Crystal	Symmetry	Theory	Bulk modulus B [GPa]
monoclinic Sn₂ZrHfS₄Se₄	C2/m, #12	PET-OMat-S+D3(BJ) (machine-learned potential)	36